| Formula | Space group | System | Functional | Remark | Result |
|---|---|---|---|---|---|
| magnesium boron nitride | P6_3/mmc | -1% isotropic strain within the (0001) plane | r²SCAN | - | calculated band-gap energy 1.94 eV |
| InTeS | Cmcm | - | HISS | - | lowest optical-branch frequency at the BZ center (negative for an imaginary mode) -91.99 cm⁻¹ |
| Ba2ZnCd | Fm-3m | - | GGA-PBEsol | without LO-TO splitting | highest-frequency Γ mode without LO–TO splitting 95 cm⁻¹ |
| Sn3TiS7Se | R3m | - | PET-OMat-S (machine-learned potential) | - | elastic constant C44 23.16 GPa; Poisson's ratio (Hill) 0.244; polycrystalline longitudinal sound velocity 4.073 km/s; v_t (polycrystal) 2.371 km/s; θ_D^el 272.1 K |
| Mg2AuGa3 | Pmm2 | - | PET-OMat-S (machine-learned potential) | doubtful: it relaxed to a cell whose proportions differ from the given one's by over 8% | V/N 18.7 Å³ per atom |
| Al3B2P5 | Imm2 | - | GGA-PBEsol | - | calculated band-gap energy 0.31 eV |
| MoW2TaSi8 | Pmmm | - | GGA-PBEsol | - | V/N 13.6 Å³ per atom |
| GaCuZr4 | I422 | - | PET-OMat-S (machine-learned potential) | - | V/N 19.8 Å³ per atom |